Simulation summary

At the PET-MAD-S 1.6 (machine-learned potential) level, Sr₃AgPd₂Zn₃Ga₃ (Cm) shows a polycrystalline transverse sound velocity of 1.958 km/s and a Debye temperature from elastic constants of 229.2 K.
At the DFT (LDA) level, 3R-WS₂ (R3m) (uniaxially strained by +1.2% along [11̄00]) shows a strain energy per atom of 1.833 meV atom⁻¹ and an applied uniaxial stress (σ > 0 for tension) of 2.882 GPa.
According to r²SCAN+SOC, WNbSi₄ (P4/nmm) has an average volume per atom of 14.0 A^3/atom.
According to DFT-PBEsol, BaS3 (Aea2) (-2.4% uniaxial strain along [010]) has a strain energy per atom of 1.327 meV atom⁻¹ and an applied uniaxial stress (σ > 0 for tension) of -0.595 GPa.
According to hybrid DFT (HSE06), NaGaTe₂ (P4̄m2) has an E_form of -0.65 eV per atom.
At the DFT-PBEsol level, Zr₄CdGa (I422) (uniaxially strained by -1% along [110]) shows an average volume per atom of 20.6 A^3/atom.
At the DFT-PBEsol level, AgCdAsS₄ (I4̄) shows an E_form of -0.21 eV per atom.
According to HLE16, SrHfO3 (R3c) (on the lattice of CaHfO3) has an average ε∞ of 4.006, a n∞ (orientational average) of 2.002 and a refractive index difference ne − no of -0.004.